First-principles data

r²SCAN predicts that the (211) surface of Co4SnSb12 [Im-3] (ending in half a plane of Sb over Sb) has a work function Φ of 4.6 eV.
r²SCAN gives the (101) orthorhombic Ga2VO4 surface [Imma, orthorhombic] (top layer Ga, then 4 O) a work function Φ of 3.8 eV.
r²SCAN predicts that the (010) surface of PrRe4Si2 [Cmmm] (ending in Si over 2 Re) has a work function Φ of 4.8 eV.
r²SCAN gives the (100) surface of GaSi64 [P-43m] (ending in Si (out of 8 Si) over 8 Si, 8 Si, 8 Si, 8 Si, 8 Si and 8 Si) a work function Φ of 4.8 eV.